Simulation summary

HSE06-D3//r2SCAN+rVV10 gives Ta(NMe2)5 adsorbed on hydroxylated wurtzite ZnO(10-10), with 3.0 terminal OH, 3.0 bridging OH and 3.0 H2O per nm² (adsorbed without dissociation, 0.75/nm²) (remark: not checked against measurements; the gap nearly closes, so it's sensitive to the cell and method; at best metastable, as a reacted form is lower in r2SCAN+rVV10) an adsorbate binding energy E<sub>b</sub> (more negative = stronger binding) of -0.96 eV.
HSE06-D3//r2SCAN+rVV10 predicts that hexafluoroacetylacetone (enol) adsorbed on bare GaAs(110) (coverage 0.74 per nm², intact) (remark: the same calculation in r2SCAN+rVV10 missed its lab check) has an adsorbate binding energy E<sub>b</sub> (more negative = stronger binding) of -1.03 eV.
r2SCAN+rVV10//rev-vdW-DF2 predicts that Cu(iPr-amd) adsorbed on Al-terminated θ-CuAl2(001) precovered with 1.1 iPr-amd per nm² (1.83 nm² cell, iPr-amd: N,N'-diisopropylacetamidinate) (remark: the same calculation in rev-vdW-DF2 missed its lab check on clean surfaces) has an adsorption energy ΔE<sub>ads</sub> (exothermic negative) of -4.78 eV and an adsorption energy difference from the bare surface (positive if weaker) of -0.10 eV.
RPBE//rev-vdW-DF2 predicts that I adatom on Ni/Si-terminated NiSi(111) pre-dosed with CO at 8.6 nm⁻² (surface cell area 1.16 nm²) (remark: the same calculation in rev-vdW-DF2 missed its lab check on clean surfaces; the surface itself rearranges; the layer rearranges into a higher form than its reference, and a lower one may exist) has an adsorption energy ΔE<sub>ads</sub> (exothermic negative) of -1.55 eV and an adsorption energy difference from the bare surface (positive if weaker) of 0.78 eV.
r2SCAN+rVV10 gives SiMe3Cl adsorbed on fluorinated bixbyite In2O3(111), with 10.1 F per nm² (adsorbed without dissociation, 0.56/nm²) (remark: not checked against measurements; one of several forms of this termination; at best metastable, as a reacted form is lower in r2SCAN+rVV10) an adsorbate binding energy E<sub>b</sub> (more negative = stronger binding) of -0.92 eV.
optB88-vdW//rev-vdW-DF2 gives SiH4 adsorbed on Si-terminated TaSi2(10-12) precovered with 7.9 CH3 per nm² (1.53 nm² cell) (remark: the same calculation in rev-vdW-DF2 missed its lab check on clean surfaces; the surface itself rearranges; the layer rearranges into a higher form than its reference, and a lower one may exist; it may split as it lands; the layer has a lower arrangement that the search missed) an adsorption energy ΔE<sub>ads</sub> (exothermic negative) of -0.68 eV.
optB88-vdW//rev-vdW-DF2 gives adsorbed CH<sub>3</sub>F on Si–Ti-terminated C54-TiSi<sub>2</sub>(131) (lattice constants ordered a < b < c) (remark: the same calculation in rev-vdW-DF2 missed its lab check) an adsorption energy ΔE<sub>ads</sub> (exothermic negative) of -0.86 eV and an E<sub>f</sub> [CH<sub>4</sub>(g)/HF(g)/H<sub>2</sub>(g) reference] of 0.22 eV.
RPBE//rev-vdW-DF2 predicts that Mo(CO)6* on CO-precovered Mo(321), 6.6 CO nm⁻² (slab area 1.67 × 10⁻¹⁴ cm² per cell) (remark: the same calculation in rev-vdW-DF2 missed its lab check on clean surfaces; an adsorbed state may be short-lived) has an adsorption energy ΔE<sub>ads</sub> (exothermic negative) of -0.21 eV and an adsorption energy difference from the bare surface (positive if weaker) of 2.19 eV.
rev-vdW-DF2 gives Ru(acac)3 adsorbed on Ru(10-15) precovered with 5.9 Al per nm² (1.69 nm² cell, acac: acetylacetonate) (remark: this method missed its lab check on clean surfaces) an adsorption energy ΔE<sub>ads</sub> (exothermic negative) of -2.84 eV.
rev-vdW-DF2//r2SCAN+rVV10 predicts that SiMe2(NMe2)2 adsorbed on chlorinated monoclinic HfO2(-111), with 2.3 terminal Cl and 6.9 bridging Cl per nm² (adsorbed without dissociation, 0.76/nm²) (remark: not checked against measurements) has an adsorbate binding energy E<sub>b</sub> (more negative = stronger binding) of -0.48 eV.
HSE06-D3//r2SCAN+rVV10 gives WF<sub>6</sub> on GaN(0001) where there are three F to every four outermost Ga atoms (adsorbed without dissociation, 0.95/nm²) (remark: not checked against measurements; the slab has an unscreened polarization field; a bond of the surface opens) an adsorbate binding energy E<sub>b</sub> (more negative = stronger binding) of -1.19 eV.
r2SCAN+rVV10 predicts that ZrCl<sub>4</sub> on InP(100)(2×2) terminated by P dimers carrying one H per dimer (adsorbed without dissociation, 0.72/nm²) (remark: not checked against measurements) has an adsorbate binding energy E<sub>b</sub> (more negative = stronger binding) of -1.27 eV.